First-principles data

hexagonal GaN, Ca–P defect pair (Ca_Ga–P_N), charge 0, spin 1/2, about C3v symmetry, nucleus: Ga with 4 N at 1.94 to 1.95 Å, 4.48 Å from the atom with the most spin, mean of 6 alike by HSE → quadrupole coupling eQVzz/h of ⁶⁹Ga 3.36 MHz, field-gradient asymmetry η 0.15, net spin on the atom (in its Voronoi cell) 0.001 electrons, net p spin on the atom (in its PAW sphere) 0.001 electrons, net d spin on the atom (in its PAW sphere) 0.001 electrons
beta-Ga2O3 [C2/m], Hf on Ga's site next to Li on Ga's site, charge +1, spin 1, on the Ga site with 4 O at a mean 1.84 Å and the Ga site with 6 O at a mean 2.00 Å, about C1 symmetry, nucleus: Ga with 4 O at 1.82 to 1.89 Å, 3.55 Å from the atom with the most spin by PBEsol on HSE06 geometries (remark: the sign means little, as η is near 1) → quadrupole coupling eQVzz/h of ⁶⁹Ga -20.1 MHz